crystal & space group & system & method & remark & result \\
\hline
cubic Na3PSe4 & I-43m & - & r2SCAN & - & formation energy relative to the convex hull 0.0 meV atom⁻¹; E_coh 3.00 eV/atom; calculated density 3.54 g/cc \\
rhombohedral CaLaNS & R3m & mobile electrons & HSE06 + SOC & - & Seebeck coefficient at 600 K and a carrier concentration of 1e+18 cm⁻³ -641 μV K⁻¹; Seebeck coefficient at 600 K and a carrier concentration of 1e+19 cm⁻³ -443 μV K⁻¹; Seebeck coefficient at 600 K and a carrier concentration of 1e+20 cm⁻³ -249 μV K⁻¹; Seebeck coefficient at 600 K and a carrier concentration of 1e+21 cm⁻³ -88 μV K⁻¹ \\
parawollastonite (calcium metasilicate) & - & calculated at 600 K & r2SCAN & - & lattice thermal conductivity κL of an individual 100 nm crystallite along the a axis 2.0 W/m·K; b-axis κph within one 100 nm crystallite 3.1 W/m·K; intragranular κ_lat along the c axis (grain size 100 nm) 1.8 W/m·K \\
MnRh3Ga2 & P-3m1 & - & PBEsol & - & electrical resistivity at 300 K 10 μΩ·cm \\
monoclinic barium diselenide & C2/c & - & r²SCAN+rVV10 & - & smallest selenium–selenium separation d_min 2.42 Å; shortest Ba–Se bond length 3.26 Å \\
orthorhombic BiCuPtS3 & P212121 & mobile electrons & r²SCAN + SOC & The undoped crystal's own electrons and holes change the coefficient by 10 μV/K or more up to 10¹⁹ per cm³ at 600 K and up to 10²⁰ at 900 K, and the second set's often at heavier doping and lower temperature too. Those values hang on the gap, and on giving electrons and holes the same relaxation time. r2SCAN usually makes a gap too narrow. HSE06 gives these bands a gap of 0.96 eV & Seebeck coefficient at room temperature and a carrier concentration of 1e+18 cm⁻³ -486 μV K⁻¹; Seebeck coefficient at room temperature and a carrier concentration of 1e+19 cm⁻³ -290 μV K⁻¹; Seebeck coefficient at room temperature and a carrier concentration of 1e+20 cm⁻³ -118 μV K⁻¹; Seebeck coefficient at room temperature and a carrier concentration of 1e+21 cm⁻³ -62 μV K⁻¹ \\
orthorhombic vanadium disulfide & Fmm2 & - & r²SCAN+rVV10 & - & shortest V–S bond length 2.35 Å \\
rhombohedral TlTbS2 & R-3m & - & r²SCAN+rVV10 & - & mean on-site interatomic force constant (IFC) for Tl 27 N/m; mean on-site interatomic force constant (IFC) for Tb 134 N/m; mean on-site interatomic force constant (IFC) for S 91 N/m \\
rhombohedral bismuth ferrite & - & - & PBEsol+U & - & strongest IR peak position 258 cm-1; integrated molar absorption coefficient of the strongest IR band 2067 km/mol; summed IR intensity ΣI_IR 6228 km/mol; highest polar longitudinal optical phonon frequency 575 cm-1 \\
Ag3BO3 & R-3c & holes & HSE06 + SOC & - & Seebeck coefficient at 600 K and a carrier concentration of 1e+18 cm⁻³ 771 μV K⁻¹; Seebeck coefficient at 600 K and a carrier concentration of 1e+19 cm⁻³ 572 μV K⁻¹; Seebeck coefficient at 600 K and a carrier concentration of 1e+20 cm⁻³ 374 μV K⁻¹; Seebeck coefficient at 600 K and a carrier concentration of 1e+21 cm⁻³ 175 μV K⁻¹ \\
orthorhombic Sr2MgSbAs & Cmc21 & calculated at 600 K & r²SCAN+rVV10 & - & upper cut-off frequency enclosing 50% of the integrated spectral thermal conductivity κ(ω) 42 cm-1; upper cut-off frequency enclosing 90% of the integrated spectral thermal conductivity κ(ω) 99 cm-1 \\
orthorhombic sodium tellurate & Pbcn & mobile electrons & r²SCAN + SOC & - & Seebeck coefficient at room temperature and a carrier concentration of 1e+18 cm⁻³ -411 μV K⁻¹; Seebeck coefficient at room temperature and a carrier concentration of 1e+19 cm⁻³ -220 μV K⁻¹; Seebeck coefficient at room temperature and a carrier concentration of 1e+20 cm⁻³ -78 μV K⁻¹ \\
orthorhombic BiAlO3 & Pmc21 & - & r2SCAN & signs depend on the cell's orientation & nonlinear optical coefficient d32 -8.21 pm/V; nonlinear optical coefficient d33 -5.90 pm/V; nonlinear optical coefficient d31 0.00 pm/V \\
LiBeN & P21/c & - & r2SCAN & - & formation energy from the elements -1.0 eV/atom \\
orthorhombic La2PtO4 & Cmce & - & HSE06 & - & high-frequency dielectric constant 5.31; optical refractive index 2.30; birefringence Δn 0.325; reflectance R (hν < Eg) 0.156; electronic polarizability 15.0 Å³ per formula unit \\
chalcopyrite lithium aluminum telluride & - & calculated at 300 K & r²SCAN+rVV10 & - & upper cut-off frequency enclosing 50% of the integrated spectral thermal conductivity κ(ω) 33 cm-1; upper cut-off frequency enclosing 90% of the integrated spectral thermal conductivity κ(ω) 80 cm-1 \\
triclinic Gd2W2O9 & P-1 & - & r2SCAN & - & high-frequency edge of the phonon DOS 943 cm-1; highest LO phonon frequency at Γ 935 cm-1; phonon band centre 367 cm-1; Debye temperature from the mean lattice vibrational frequency 704 K; largest gap in the phonon spectrum 38 cm-1; E_ZPE 68.2 meV atom⁻¹ \\
monoclinic ZnSnO2 & C2/m & - & r2SCAN & - & formation energy from the elements -1.4 eV/atom \\
chalcopyrite InGaAs2 & - & - & r²SCAN+rVV10 & - & 1D u_rms(In) at 298 K 0.105 Å; 1D u_rms(Ga) at 298 K 0.099 Å; 1D u_rms(As) at 298 K 0.094 Å \\
trigonal K2SnAs2S6 & P-3 & free holes & HSE06 + SOC & - & Seebeck coefficient at 600 K and a carrier concentration of 1e+18 cm⁻³ 764 μV K⁻¹; Seebeck coefficient at 600 K and a carrier concentration of 1e+19 cm⁻³ 566 μV K⁻¹; Seebeck coefficient at 600 K and a carrier concentration of 1e+20 cm⁻³ 367 μV K⁻¹; Seebeck coefficient at 600 K and a carrier concentration of 1e+21 cm⁻³ 168 μV K⁻¹ \\
trigonal CaSnTeO6 & P312 & mobile electrons & HSE06 + SOC & - & Seebeck coefficient at 600 K and a carrier concentration of 1e+18 cm⁻³ -474 μV K⁻¹; Seebeck coefficient at 600 K and a carrier concentration of 1e+19 cm⁻³ -279 μV K⁻¹; Seebeck coefficient at 600 K and a carrier concentration of 1e+20 cm⁻³ -111 μV K⁻¹ \\
triclinic NaClO4·2H2O & P-1 & - & r²SCAN+rVV10 & - & mean on-site interatomic force constant (IFC) for Na 64 N/m; mean on-site interatomic force constant (IFC) for H 287 N/m; mean on-site interatomic force constant (IFC) for Cl 1324 N/m; mean on-site interatomic force constant (IFC) for O 427 N/m \\
rhombohedral ytterbium oxychloride & R-3m & calculated at 300 K & r²SCAN+rVV10 & - & median vg of heat-carrying phonons along the κ_max direction 2.0 km/s; median phonon lifetime (heat-carrying modes, κ_max direction) 19 ps \\
monoclinic thallium molybdate & C2 & - & HSE06 & - & high-frequency dielectric constant 4.07; optical refractive index 2.02; birefringence Δn 0.062; reflectance R (hν < Eg) 0.114; electronic polarizability 16.5 Å³ per formula unit \\
LiInSiO4 & Pnma & electrons & HSE06 + SOC & - & Seebeck coefficient at 900 K and a carrier concentration of 1e+18 cm⁻³ -524 μV K⁻¹; Seebeck coefficient at 900 K and a carrier concentration of 1e+19 cm⁻³ -328 μV K⁻¹; Seebeck coefficient at 900 K and a carrier concentration of 1e+20 cm⁻³ -148 μV K⁻¹ \\
tetragonal FeNi3 & I4/mmm & - & PBEsol & - & spin-resolved plasma frequency (majority channel) 5.1 eV; majority-spin density of states at the Fermi level 0.16 per eV per atom; EPC constant λ (majority spin) 0.059; majority-spin transport electron-phonon coupling constant 0.057; Drude plasma energy ħω_p in the minority-spin channel 2.5 eV; minority-spin DOS at EF 1.15 per eV per atom \\
monoclinic PtSnSe4 & P2/m & free holes & r²SCAN + SOC & The undoped crystal's own electrons and holes change the coefficient by 10 μV/K or more up to 10¹⁸ per cm³ at 600 K and up to 10¹⁹ at 900 K, and the second set's often at heavier doping and lower temperature too. Those values hang on the gap, and on giving electrons and holes the same relaxation time. r2SCAN usually makes a gap too narrow. HSE06 gives these bands a gap of 0.86 eV & Seebeck coefficient at 900 K and a carrier concentration of 1e+18 cm⁻³ 10 μV K⁻¹; Seebeck coefficient at 900 K and a carrier concentration of 1e+19 cm⁻³ 186 μV K⁻¹; Seebeck coefficient at 900 K and a carrier concentration of 1e+20 cm⁻³ 214 μV K⁻¹; Seebeck coefficient at 900 K and a carrier concentration of 1e+21 cm⁻³ 88 μV K⁻¹ \\
tetragonal YbHCl & P4/nmm & calculated at 300 K & r2SCAN & - & cubic-to-harmonic force ratio in percent at classical thermal displacements 19; 4ph percentage of the scattering rate of heat-carrying modes 8; percentage contribution of tunneling to thermal conductivity 2 \\
orthorhombic RbBi(SCN)4 & P21212 & - & r2SCAN & - & high-frequency dielectric constant 3.97; ε_ionic 9.28; optical refractive index 1.99; birefringence Δn 0.346; reflectance R (hν < Eg) 0.110; electronic polarizability 34.4 Å³ per formula unit \\
InTeS & P21/c & electrons & r²SCAN + SOC & The undoped crystal's own electrons and holes change the coefficient by 10 μV/K or more up to 10¹⁹ per cm³ at 300 K, up to 10²⁰ at 600 K and up to 10²⁰ at 900 K, and the second set's often at heavier doping and lower temperature too. Those values, of which some even have their sign reversed, hang on the gap, and on giving electrons and holes the same relaxation time. r2SCAN usually makes a gap too narrow. HSE06 gives these bands a gap of 0.46 eV & Seebeck coefficient at 900 K and a carrier concentration of 1e+18 cm⁻³ 19 μV K⁻¹; Seebeck coefficient at 900 K and a carrier concentration of 1e+19 cm⁻³ 4 μV K⁻¹; Seebeck coefficient at 900 K and a carrier concentration of 1e+20 cm⁻³ -98 μV K⁻¹ \\
orthorhombic Sr2FeScO5 & Cmc21 & - & r²SCAN+U and HSE06 & - & k²_max (thickness-shear mode) 3.6 %; maximum effective transverse piezoelectric coefficient e31,f 0.88 C m⁻²; highest figure of merit for piezoelectric energy harvesting 5.6 GPa \\
Han purple (BaCuSi2O6) & I4/mmm & - & r2SCAN & - & percent a-axis strain at 1% volumetric strain 0.16; Δc/c0 in percent at a ΔV/V0 of 1% 0.69 \\